[r²SCAN+rVV10] rhombohedral CdZnSe2 (R3m): magnetic moment = 0.00 μB per atom
[r²SCAN, of the electrons alone] tetragonal KLiZnS2 (I-4m2): refractive index = 2.021, birefringence = 0.161
[r²SCAN+rVV10] tetragonal Na2SrSbH (I4/mcm): magnetic moment = 0.00 μB per atom
[HSE] tetragonal ThTiO4 (I4_1/amd): computed band gap = 5.51 eV
[r²SCAN, for one domain at 0 K] orthorhombic zirconium titanate (P2_12_12): size of the longitudinal piezoelectric coefficient d along c = 0.0 pC/N
[r²SCAN] Ta5Ga3 (I4/mcm): volume = 16.6 Å³ per atom
[anisotropic Eliashberg theory in PBEsol] hexagonal ThAuSi (P-6m2): superconducting temperature by anisotropic Eliashberg theory = 7.8 K
[PBEsol, for the best-conducting or the mean polarisation] cubic yttrium monotelluride (Pm-3m), wavelength: 532, thickness: 10: energy of the lowest plasmon for the best-conducting or the mean polarisation = 15.96 eV
[HSE] orthorhombic CsNbB2O6 (Pmn2_1): computed band gap = 4.81 eV
[HSE] rhombohedral CsNa2Cu3As2 (R-3m): computed band gap = 1.04 eV
[r²SCAN] orthorhombic LaAgO3 (Pnma): formation energy = -1.94 eV per atom
[rev-vdW-DF2] CCl4 (I-43m): density = 1.88 g/cm³
[r²SCAN] hexagonal SrPdBi (P6_3/mmc): formation energy = -0.80 eV per atom
[r²SCAN+rVV10, averaged at 300 K] GaPSeS3 (P1): mean hole mass = 0.85 mₑ
[HSE] La2NI2Br (Ibam): computed least direct gap = 3.66 eV
[r²SCANh] monoclinic K2CaZn2Te4 (C2/m): magnetic moment = 0.00 μB per atom